Computed values

BSG dielectric containing four boron atoms per 15 silicon atoms (represented by Si30B8O72), reaction B-O + NH3 → B-NH2 + H-O of one molecule with one B-O bond, at one 1.36 Å bond picked for a low transition state, with the attacked B bonded to 3 O, and the leaving O to 1 B and 1 Si at an angle of 141° to the bond, at the transition state | r2SCAN+rVV10 (remark: the glass is a bond-switching model) | net charge on the attacked B by Bader partitioning: 2.40 e | leaving O Bader charge: -1.52 e | Bader charge on the N atom of the molecule: -1.53 e | q_Bader(transferred H): 0.58 e
borophosphosilicate glass with a 3:2:14 molar ratio of boron to phosphorus to silicon (model composition Si28B6P4O75), reaction B-O + NH3 → B-NH2 + H-O of one molecule with one B-O bond, in the product state for a representative 1.37 Å B–O bond, attacked B coordinated by 3 O, leaving O by 1 B and 1 Si at 138° to the bond | r2SCAN+rVV10 (remark: the glass is a bond-switching model) | net charge on the attacked B by Bader partitioning: 2.39 e | leaving O Bader charge: -1.47 e | Bader charge on the N atom of the molecule: -1.64 e | q_Bader(transferred H): 0.66 e
amorphous SiBCN with 8 at.% H (Si28B24N54C8H10 model), reaction B-N + HF → B-F + H-N of one molecule with one B-N bond, at one 1.46 Å bond picked as typical, with the attacked B bonded to 3 N, and the leaving N to 1 B and 2 Si at angles of 81° and 83° to the bond, before the molecule comes | r2SCAN+rVV10 (remark: the glass is a bond-switching model) | net charge on the attacked B by Bader partitioning: 2.21 e | leaving N Bader charge: -2.30 e
amorphous sp² network of BN, reaction B-N + HF → B-F + H-N of one molecule with one B-N bond, at one 1.46 Å bond picked for a low transition state, with the attacked B bonded to 3 N, and the leaving N to 3 B at angles of 95° and 139° to the bond, before the molecule comes | r2SCAN+rVV10 (remark: the glass is a bond-switching model) | net charge on the attacked B by Bader partitioning: 2.28 e | leaving N Bader charge: -2.28 e